First-principles data

HSE06 run on monoclinic zirconium(IV) oxide, carbon–tantalum complex (C_O–Ta_Zr), charge 0, spin 1/2, on the O site with 4 Zr at a mean 2.21 Å, about C1 symmetry, nucleus: Zr with 6 O at 2.04 to 2.29 Å and 1 C at 2.35 Å, 2.35 Å from the atom with the most spin (remark: hardly checked against measurements for such a metal; this charge is never the stable one; the isotropic part is numerically unsure by about 3 MHz; the isotropic part lacks core polarization) finished: ⁹¹Zr isotropic hyperfine coupling constant = -60.6 MHz
r2SCAN on HSE06 geometries run on ordered Hf0.5Zr0.5O2 in Pc, no. 7, strontium–yttrium complex (Sr_Hf–Y_Hf), polar orthorhombic phase, Hf and Zr in alternate (001) planes, charge 0, spin 1/2, about C1 symmetry, nucleus: Zr with 7 O at 2.08 to 2.30 Å, 2.11 Å from the atom with the most spin (remark: a lower, rearranged state exists; the isotropic part is numerically unsure by about 3 MHz; the isotropic part lacks core polarization; in a test radical the isotropic part was over 25% off the all-electron value) finished: ⁹¹Zr isotropic hyperfine coupling constant = 10.8 MHz